Computed values

## NpHgTl2I6 (R3)
HSE06 hybrid DFT results
theoretical Eg (direct): 1.63 eV

## BaSc2P4O14 (P-1)
HSE06 hybrid DFT results
theoretical Eg (direct): 7.19 eV
theoretical SOC-corrected band gap: 7.14 eV